monoclinic Cd2Sn3O8 in C2/m / r²SCAN / conduction-band effective mass: 0.24 m₀
monoclinic BeP2 in P2_1/c / r²SCAN (remark: doubtful) / conduction-band effective mass: 0.45 m₀